Q: What does HSE give for manganese substituting for gallium paired with oxygen substituting for nitrogen in gallium nitride (charge 0, spin 5/2, about Cs symmetry, nucleus: Mn with 3 N at 2.05 Å and 1 O at 2.16 Å, part of the defect and with the most spin) (remark: transition-metal guests' couplings missed their lab check; the orbital term is left out, and may be large)?
A: The ⁵⁵Mn isotropic hyperfine coupling constant is -100 MHz and the ⁵⁵Mn anisotropic hyperfine coupling b (A∥ = a + 2b) is -2.48 MHz.